{"compound": "monoclinic HgTeO₄", "space_group": "No. 13", "method": "HSEsol", "static relative permittivity": 8.7}
{"compound": "Ga2Ti5N3", "space_group": "R-3m", "method": "r2SCAN", "electrical resistivity of a square nanowire 8 nm wide at room temperature (r2SCAN, with any SOC correction) [μΩ·cm]": 69.5, "Drude momentum relaxation time of electrons at room temperature in r2SCAN, with any spin-orbit coupling correction included [fs]": 9.9, "ρph(77 K) from Ziman's resistivity formula [μΩ·cm]": 4.29, "r²SCAN intraband plasma frequency with spin-orbit coupling correction, if any [eV]": 2.94, "phonon-limited TCR at room temperature (r2SCAN, including any SOC correction) [% per K]": 0.449, "ratio of worst-direction to best-direction resistivity in r2SCAN, after any SOC correction": 1.38}